Simulation summary

otherwise H-passivated Si(110) surface, reaction SiH3CH3(g) → SiH2CH3* + H* (dissociative adsorption; SiH2CH3 goes to the Ge atom and H to the Si atom) at two bonded surface atoms (bare Si and bare Ge), 1.25 nm² cell by rev-vdW-DF2//r²SCAN+rVV10 (remark: not checked against measurements) → binding energy before reaction (negative if bound) -0.47 eV, E_rxn (product vs. separated reactants) -1.82 eV